Calculated properties

Sc$_{3}$Sb$_{3}$SeS$_{2}$Te$_{6}$, two-dimensional (2D) nanosheet by PBEsol (remark: doubtful: the cell and its end members may not have kept one structure) → energy of mixing from ScSbSeTe2 and ScSbSTe2 as such sheets 1.052 meV/atom